First-principles data

Compound	Space group	Theory	Formation energy per atom [eV/atom]
Ag2Mo3O12Zn2	P1	r²SCAN	-1.73
CaNp3O12Rb4	Im-3m	r²SCAN	-2.90